Computed values

MACE-MPA-0 (machine-learned potential) predicts that Ga₃PAs₂ (P3m1, no. 156) (remark: without LO-TO splitting) has a highest Γ-point phonon frequency of 343 1/cm.

HSE06@PBE gives HfSn₅N₈ (I4̄, no. 82) a computed electronic band gap of 1.42 eV.